Calculations on AuFeTe2 (Cm) (+3% uniaxial strain along [100]) with DFT (PBEsol) yield a net magnetic moment of 0.0 μB per atom.

With HSEsol, we obtain for a two-dimensional structure of TiF₃ (ε_biax = +2% in plane) a net magnetic moment of 0.2 μB per atom.

Calculations on Co2Cd2N (Cmmm) with DFT (PBEsol) (remark: not the ground state) yield a net magnetic moment of 0.0 μB per atom.

Calculations on SrCaRu₂O₆ (#121) with HSE06+D3(BJ)-ATM yield a net magnetic moment of 0.4 μB per atom.

Calculations on Ru₃Nb₃CN₅ (#99) with AM05 yield a net magnetic moment of 0.0 μB per atom.

Calculations on FeCoMnNi (#47) (uniaxial strain ε = -1% along [100]) with DFT (PBEsol) yield a net magnetic moment of 1.0 μB per atom. Measurements on unstrained FeCoMnNi (fcc, Fm-3m) find a saturation moment per atom of 0.19 μB (as-cast, not at 0 K).

Calculations on Ni₂CrGaO₅ (#194) with PBE+U yield a net magnetic moment of 0.0 μB per atom.

With LDA (VWN), we obtain for YGdO₃ (#156) a net magnetic moment of 1.4 μB per atom.